{"formula": "GeSiY", "sg": "Cmcm, no. 63", "xc": "DFT-r2SCAN", "formation energy from the elements [eV/atom]": -0.60}
{"formula": "BF5HNa", "sg": "Cc, no. 9", "xc": "DFT-r2SCAN", "formation energy from the elements [eV/atom]": -2.78}
{"formula": "Bi2OS2", "sg": "P4/nmm, no. 129", "xc": "rev-vdW-DF2", "formation energy from the elements [eV/atom]": -0.75}
{"formula": "Hg2AsCl2", "sg": "C2/m", "xc": "r2SCAN+rVV10", "formation energy from the elements [eV/atom]": -0.60}
{"formula": "CrCu2O5", "sg": "I4_1/a, no. 88", "xc": "r2SCAN+U", "formation energy from the elements [eV/atom]": -1.18}
{"formula": "CsLuO2", "sg": "R-3m, no. 166", "xc": "r2SCANh", "formation energy from the elements [eV/atom]": -2.86}
{"formula": "In7NbS2", "sg": "P-6m2, no. 187", "xc": "DFT-r2SCAN", "formation energy from the elements [eV/atom]": -0.41}
{"formula": "Cs2KYF6", "sg": "P21/c", "xc": "DFT-r2SCAN", "formation energy from the elements [eV/atom]": -3.60}
{"formula": "BiPoRh", "sg": "P2_13, no. 198", "xc": "r2SCAN+rVV10", "formation energy from the elements [eV/atom]": -0.28}
{"formula": "As2NaO8Pa", "sg": "I-4m2, no. 119", "xc": "DFT-r2SCAN", "formation energy from the elements [eV/atom]": -2.20}
{"formula": "F2KO2Os", "sg": "I4/mcm, no. 140", "xc": "r2SCAN+rVV10", "formation energy from the elements [eV/atom]": -1.98}
{"formula": "CuGaSe4Sn", "sg": "I-4, no. 82", "xc": "r2SCAN+rVV10", "formation energy from the elements [eV/atom]": -0.50}